First-principles data

[r²SCAN+rVV10] La2Te (space group I4/mmm), substrate: InSb(001): strain at the best simple match to InSb(001) = 0.60 %, strain at the best match to InSb(001) that keeps its symmetry = 0.60 %, strain at the best simple match to InSb(001) that keeps its symmetry = 0.60 %, smallest cell that fits InSb(001) within 2% = 21 Å²